compound & functional & remark & valence offset (film less substrate) [eV] & conduction offset (film less substrate) [eV] \\
\hline
P63mc AlN(11-20) on Cmc21 Si2N2O(100), fit 3 & r²SCAN+rVV10 with HSE06 band edges & - & 0.679 & -0.328 \\
zinc gallate (100) [Fd-3m] grown on zinc aluminate (100) [Fd-3m], fit 2 & r²SCAN+rVV10 with HSE06 band edges & - & -0.227 & -1.85 \\
lithium chloride (100) [Fm-3m] grown on KTbS2(0001) [R-3m] & r²SCAN+rVV10 with HSE06 band edges & 4f levels left out & -4.81 & -0.0563 \\
Fd-3m La2Zr2O7(110) on Cmc21 K2S3(010) & r²SCAN+rVV10 with HSE06 band edges & - & -2.16 & 1.02 \\
sodium sulfide (110) [Fm-3m] grown on Li2AgSb(110) [F-43m] & r²SCAN+rVV10 with HSE06 band edges & - & -3.42 & -0.504 \\
yttrium orthosilicate (10-1) [C2/c] grown on RbHoS2(0001) [R-3m] & r²SCAN+rVV10 with HSE06 band edges & 4f levels left out & -2.83 & 0.577 \\
molybdenum disulfide (0001) [P6_3/mmc] grown on niobium pentoxide (100) [C2/c] & r²SCAN+rVV10 with HSE06 band edges & - & 2.72 & 0.0642 \\
lutetium oxide (110) [Ia-3] grown on rubidium hexachloroplatinate (110) [Fm-3m] & r²SCAN+rVV10 with HSE06 band edges & - & 1.57 & 4.27 \\